We ran r2SCAN on monoclinic KCu(SO4)2 [C2/m, monoclinic] and found that its electron density of states mass is 13 m_e, its effective density of conduction states at 300 K is 1.1e+21 per cm³, its hole mass is 3.0 m_e, its hole density of states mass is 10 m_e, its effective density of valence states at 300 K is 8.1e+20 per cm³ and its distance to the next valence band is 0.22 eV.
When Na3AlB4O9 [P21/m] is calculated with r2SCAN, the electron density of states mass is 0.57 m_e, the effective density of conduction states at 300 K is 1.1e+19 per cm³, the distance to the next conduction band is 1.23 eV, the hole mass is 6.2 m_e, the hole density of states mass is 9.9 m_e and the effective density of valence states at 300 K is 7.8e+20 per cm³.
When CaO [P63/mmc] is calculated with r2SCAN, the electron density of states mass is 1.6 m_e, the effective density of conduction states at 300 K is 5.1e+19 per cm³, the distance to the next conduction band is 0.00 eV, the hole mass is 1.2 m_e, the hole density of states mass is 1.6 m_e and the effective density of valence states at 300 K is 5.1e+19 per cm³.
When monoclinic KBeGaBr4 [P21/m, monoclinic] is calculated with r2SCAN+rVV10, the electron density of states mass is 1.9 m_e, the effective density of conduction states at 300 K is 6.7e+19 per cm³, the distance to the next conduction band is 0.08 eV, the hole mass is 2.0 m_e, the hole density of states mass is 2.8 m_e and the effective density of valence states at 300 K is 1.2e+20 per cm³.
We ran r2SCAN on orthorhombic Er2UO6 [Immm, orthorhombic] and found that its electron density of states mass is 9.7 m_e, its effective density of conduction states at 300 K is 7.6e+20 per cm³, its distance to the next conduction band is 0.38 eV, its hole mass is 1.4 m_e, its hole density of states mass is 2.3 m_e and its effective density of valence states at 300 K is 8.8e+19 per cm³.
We ran r2SCAN+rVV10 on hexagonal Ta3SeI7 [P63mc, hexagonal] and found that its electron density of states mass is 1.2 m_e, its effective density of conduction states at 300 K is 3.3e+19 per cm³, its distance to the next conduction band is 0.24 eV, its hole mass is 11 m_e, its hole density of states mass is 14 m_e and its effective density of valence states at 300 K is 1.4e+21 per cm³.
When monoclinic Li2CeCu2S4 [C2/m, monoclinic] is calculated with r2SCAN, the electron density of states mass is 30 m_e, the effective density of conduction states at 300 K is 4e+21 per cm³, the distance to the next conduction band is 0.01 eV, the hole mass is 1.5 m_e, the hole density of states mass is 5.3 m_e and the effective density of valence states at 300 K is 3.1e+20 per cm³.
We ran r2SCAN+rVV10 on triclinic C13H15ClN4O3 [P1, triclinic] and found that its electron density of states mass is 8.2 m_e, its effective density of conduction states at 300 K is 5.9e+20 per cm³, its distance to the next conduction band is 0.16 eV, its hole mass is 37 m_e, its hole density of states mass is 12 m_e and its effective density of valence states at 300 K is 1e+21 per cm³.